Calculated properties

Calculations on a Zn atom (bonded to 5 O; 2.13 Å from the defect) at an O vacancy (charge +2; the missing O was bonded to 1 In, 1 Ga and 2 Zn; nearest metals Zn at 2.0 Å, Ga at 2.1 Å, Zn at 2.1 Å, In at 2.9 Å and Zn at 3.1 Å) in amorphous InGaZnO4 of low density (4.75 g/cm³) with r2SCAN meta-GGA (remark: such values missed their lab check; a learned potential made the glass) yield a quadrupole coupling C_Q of ⁶⁷Zn of -24.7 MHz and a field-gradient asymmetry η of 0.23.